We ran r²SCAN on a dilute Fe solute in beta-ZrSi and found that its heat of solution of Fe is 0.45 eV, its heat of solution of Fe at saturation is 0.61 eV, its change of volume by one atom of Fe is 2.3 Å³ and its binding energy of Fe with a vacancy is -0.76 eV.